DFT results

| Crystal | Theory | Remark | Result |
|---|---|---|---|
| GeS (100) with a Ba3As14 (001) overlayer | r2SCAN+rVV10 with HSE06 band edges | - | valence offset (film less substrate) -1.14 eV; conduction offset (film less substrate) -1.07 eV |
| Cu2MgSiS4 (110) with a CuScS2 (11-20) overlayer | r2SCAN+rVV10 with HSE06 band edges | - | valence offset (film less substrate) 0.15 eV; conduction offset (film less substrate) -1.11 eV |
| AgInSe2 (101) with an AgGaTe2 (101) overlayer, lattice match 2 | r2SCAN+rVV10 with HSE06 band edges | not checked against measurements | valence offset (film less substrate) 0.59 eV; conduction offset (film less substrate) 0.77 eV |
| Ta3N5 (110) with a ZnO (11-20) overlayer | r2SCAN+rVV10 with HSE06 band edges | - | valence offset (film less substrate) -0.71 eV; conduction offset (film less substrate) -0.42 eV |
| Fd-3m Si(100) on Cmc21 Bi2GeO5(100) | r2SCAN+rVV10 with HSE06 band edges | - | valence offset (film less substrate) 2.19 eV |
| CuCl (110) with a Cu2GeS3 (010) overlayer | r2SCAN+rVV10 with HSE06 band edges | - | valence offset (film less substrate) 0.45 eV; conduction offset (film less substrate) -0.68 eV |
| HfS2 (0001) with an AlGaN2 (110) [wurtzite (10-10)] overlayer | r2SCAN+rVV10 with HSE06 band edges | - | valence offset (film less substrate) 0.32 eV; conduction offset (film less substrate) 2.86 eV |
| B2O3 (01-11) with a Te (10-10) overlayer | r2SCAN+rVV10 with HSE06 band edges | - | valence offset (film less substrate) 5.07 eV; conduction offset (film less substrate) -3.03 eV |
| F-43m CdS(100) on P-4m2 AlInP2(001) [zincblende (100)], fit 4 | HSE06 | not checked against measurements | valence offset (film less substrate) -0.63 eV; conduction offset (film less substrate) -0.71 eV |
| ZnPtF6 (01-12) with a cubic BN (110) overlayer | r2SCAN+rVV10 with HSE06 band edges | - | valence offset (film less substrate) 1.29 eV; conduction offset (film less substrate) 2.81 eV |
| Fd-3m Ag2MoO4(111) on R-3m NaLuS2(0001) | r2SCAN+rVV10 with HSE06 band edges | - | valence offset (film less substrate) -0.78 eV; conduction offset (film less substrate) -0.53 eV |
| InGaP2 (100) [zincblende (110)] with an AlGaAs2 (112) [zincblende (110)] overlayer, lattice match 4 | r2SCAN+rVV10 | not checked against measurements | valence offset (film less substrate) 0.07 eV; conduction offset (film less substrate) 0.06 eV |
| Ge (100) with a ZnGeAs2 (100) overlayer, lattice match 2 | r2SCAN+rVV10 with HSE06 band edges | this method missed its lab check | valence offset (film less substrate) -0.24 eV; conduction offset (film less substrate) 0.11 eV |
| AlO2H (100) with a CuInSe2 (101) overlayer | r2SCAN+rVV10 with HSE06 band edges | - | valence offset (film less substrate) 2.71 eV; conduction offset (film less substrate) -4.40 eV |
| P-3m1 SrMg2As2(0001) on I4/mmm K2HgO2(001) | r2SCAN+rVV10 with HSE06 band edges | - | valence offset (film less substrate) 2.84 eV; conduction offset (film less substrate) 1.41 eV |
| orthorhombic CaSnO3 (100) with a GdScO3 (100) overlayer | r2SCAN+rVV10 with HSE06 band edges | 4f levels left out | valence offset (film less substrate) 0.55 eV; conduction offset (film less substrate) 2.63 eV |